First-principles data

methylated amorphous SiO2 (a model of SiOCH), with 2.8 Si-CH3 and 1.4 OH per nm², reaction O-H* + Ru(dmbd)(CO)3 → O-Ru(CO)3(dmbd·H)* (Ru(dmbd)(CO)3 = tricarbonyl(2,3-dimethylbutadiene)ruthenium) at a full inhibitor layer of (dimethylamino)trimethylsilane (bound by SiMe3(NMe2) + H* → SiC3H9* + C2H7N; 0.7 per nm²), 1.45 nm² cell by rev-vdW-DF2//r²SCAN+rVV10 (remark: not checked against measurements; an unconfirmed saddle; one patch of a glass that a learned potential made; the slab may have a lower form) → transition-state energy (relative to the separated reactants) 1.32 eV, activation barrier (from the adsorbed state) 1.79 eV, shift of the transition-state energy by the inhibitor (inhibited less uninhibited surface, each at its best site) 0.72 eV